Q: What does PET-OMat-S+D3(BJ) (machine-learned potential) give for SSeZn₂ [P-4m2]?
A: The enthalpy of mixing ΔH_mix from the F-43m end members ZnS and ZnSe is 9.429 meV per atom.

Q: What does MS2 give for Zn4SeS3 [P-43m] (remark: doubtful: it includes the strain energy of another functional's geometry)?
A: The enthalpy of mixing ΔH_mix from the F-43m end members ZnS and ZnSe is 6.430 meV per atom.